## Pd5Se [C2/m], (010) surface, 4.3 Å film
DFT-PBEsol results
DOS within ~0.2 eV of E_F: 0.895 states/eV per atom

## monoclinic Cu2Ba3Si4 [C2/m, monoclinic], (001)-oriented surface, slab thickness = 8.7 Å
HISS+SOC results
DOS within ~0.2 eV of E_F: 0.613 states/eV per atom

## monoclinic Mo3Ta5 [C2/m, monoclinic]
r2SCAN+SOC results
DOS within ~0.2 eV of E_F: 0.777 states/eV per atom

## orthorhombic La2Mg [Cmcm, orthorhombic]
PBEsol+D3(BJ) results
DOS within ~0.2 eV of E_F: 1.256 states/eV per atom

## tetragonal AlMo [P4/nmm, tetragonal], (100)-oriented surface, slab thickness = 6.4 Å
HSEsol results
DOS within ~0.2 eV of E_F: 0.598 states/eV per atom

## TaV2N [C2/m]
DFT-PBEsol results
DOS within ~0.2 eV of E_F: 0.585 states/eV per atom
average Fermi velocity: 3.255 10⁵ m/s

## monoclinic Zr6N5 [C2/m, monoclinic], (110)-oriented surface, slab thickness = 4.6 Å
r2SCAN+SOC results
DOS within ~0.2 eV of E_F: 0.639 states/eV per atom

## orthorhombic ReUB4 [Cmmm, orthorhombic], (010)-oriented surface, slab thickness = 9.3 Å
DFT-r2SCAN results
DOS within ~0.2 eV of E_F: 0.627 states/eV per atom

## tetragonal SnRh3 [I4/mmm, tetragonal]
r2SCAN+rVV10 results
DOS within ~0.2 eV of E_F: 1.277 states/eV per atom
average Fermi velocity: 2.127 10⁵ m/s

## TaCoTe5 [Cmcm], sheet, 1 layer
MS-B86bl results
DOS within ~0.2 eV of E_F: 0.490 states/eV per atom

## tetragonal Ni2CoMo [I4/mmm, tetragonal], (100)-oriented surface, slab thickness = 3.5 Å
DFT-r2SCAN results
DOS within ~0.2 eV of E_F: 1.379 states/eV per atom

## monoclinic Ta4CN [C2/m, monoclinic], (010)-oriented surface, slab thickness = 7.7 Å
DFT-PBEsol results
DOS within ~0.2 eV of E_F: 0.686 states/eV per atom

## rhombohedral Mo3W4 [R3m, rhombohedral], (11-20)-oriented surface, slab thickness = 11.1 Å
r2SCAN+rVV10+SOC results
DOS within ~0.2 eV of E_F: 0.647 states/eV per atom

## RhNi2Te6 [P-31m], (11-20) surface, 6.7 Å film
optPBE-vdW results
DOS within ~0.2 eV of E_F: 0.765 states/eV per atom

## orthorhombic SnAgNi2 [Ama2, orthorhombic], (100)-oriented surface, slab thickness = 8.8 Å
MS0 results
DOS within ~0.2 eV of E_F: 0.692 states/eV per atom

## rhombohedral Ga2S2Te [R-3m, rhombohedral]
HSE06+D3(BJ) results
DOS within ~0.2 eV of E_F: 0.185 states/eV per atom